Simulation summary

La2Zn5Al3 in C222, no. 21, Ge_{Al} defect (5-fold site), substituted fraction x = 1/9 / DFT-r2SCAN / density of states within about 0.4 eV of the Fermi energy: 0.385 states/eV per atom
SrMgZn2Si2 in P-3m1, no. 164, (11-20) face, 4.2 Å thick / MS-PBEl / calculated bandgap energy: 0.2 eV
ScHf2Zn9, film, in (100) orientation,, around 8 Å in thickness, indices relative to the ordered structure's axes, outermost Zn exchanged for Hg / HISS / calculated bandgap energy: 0.0 eV
LaAuAlGa5 in P4mm / r2SCAN-L / density of states within about 0.4 eV of the Fermi energy: 0.289 states/eV per atom
CuSbSnS4 in Imma, Pb substituting for Sn, 1 in 4 / r2SCAN+SOC / density of states within about 0.4 eV of the Fermi energy: 0.301 states/eV per atom
RhNi3 in I4/mmm, no. 139, (100) face, 3.5 Å thick / PBEsol+DMFT / largest persistent d-electron local moment in the paramagnet: 0.657 Bohr magnetons / highest instantaneous on-site magnetic moment of the d electrons: 1.232 Bohr magnetons / quasiparticle mass enhancement: 2.755
Y2Pt3NiGe4 in C222, no. 21, Al_{Ge} defect (site 2 of 3), substituted fraction x = 1/12 / WC / density of states within about 0.4 eV of the Fermi energy: 0.539 states/eV per atom
zirconium monotelluride (ZrTe) in P-6m2, no. 187, Ca_{Zr} defect, 12.5% Ca substitution / DFT (LDA) / density of states within about 0.4 eV of the Fermi energy: 0.631 states/eV per atom
BaPdNiGa in R3m, no. 160 / DFT (LDA) / calculated bandgap energy: 0.0 eV
Mo2Ga2C in P6_3/mmc, no. 194, Fe_{Mo} defect, substituted fraction x = 1/16 / DFT-HSE06 / density of states within about 0.4 eV of the Fermi energy: 0.285 states/eV per atom / spin polarisation near the Fermi level: -4.54 % / total spin moment ms of the cell: 2.225 Bohr magnetons / maximum site-projected spin moment: 2.966 Bohr magnetons
ZrPt2Se4Te2 in P3m1, no. 156, V_{Zr}^0 defect, 36-atom supercell / HSE06+D3(BJ) / density of states within about 0.4 eV of the Fermi energy: 0.137 states/eV per atom
Ti2InN in R3m, no. 160 / DFT-PBEsol / atomic volume: 14 Å3/atom
Cu2Al5 in I4/mmm, (101) surface, 8.3 Å film / GAM (remark: doubtful: it includes the strain energy of another functional's geometry) / surface energy per unit area: 1.9 J/m²
AgCu2Al2 in P4/mbm, no. 127, (100) face, 10.7 Å thick / DFT (LDA) (remark: doubtful: it includes the strain energy of another functional's geometry) / surface energy per unit area: 1.4 J/m²
Cd2SnBr6 in C2/m / rVV10 / K0: 21 GPa
wurtzite gallium phosphide in P6_3mc, no. 186, Ti_{Ga} defect, substituted fraction x = 1/18 / DFT-r2SCAN / energy of substitution: 0.4 eV
Ta3Ni in Pm-3n, no. 223, V_{Ni}^0 defect, in the nickel-rich limit, using a cell of 32 atoms / DFT-r2SCAN / energy of formation: 3.8 eV
Cu2HgSnTe4 in I-42m, S substituting for Te, 1 in 16 / DFT-HSE06 / calculated largest energy gap near the Fermi level: 0.425 eV / calculated energy of the lowest unoccupied state relative to the highest occupied state: 0.425 eV
palladium diselenide (PdSe2) in Pa-3, no. 205, Sn_{Pd} defect, substituted fraction x = 1/8 / optB88-vdW (remark: doubtful: it includes the strain energy of another functional's geometry) / energy of substitution: 0.5 eV
Hf3ZrPt4Ga2Bi2 in C2, no. 5 / DFT-r2SCAN / electron effective mass m*: 0.72 m0
Hf5ZrVN7 in R3m, no. 160, C_{N} defect (site 5 of 7), 14.3% C substitution / DFT (LDA) (remark: not the ground state; doubtful) / density of states within about 0.4 eV of the Fermi energy: 0.410 states/eV per atom
Sc4Pd2CuIn in R-3m, no. 166 / HSEsol / density of states within about 0.4 eV of the Fermi energy: 0.502 states/eV per atom
LaRh3Ga2 in P6/mmm, no. 191 / DFT-HSE06 / density of states within about 0.4 eV of the Fermi energy: 0.392 states/eV per atom
WMo2SnS8 in P3m1, no. 156, V_{S}^0 defect (site 2 of 8), pure-element reservoirs, 36-atom supercell / r2SCAN+rVV10 / energy of formation: 3.6 eV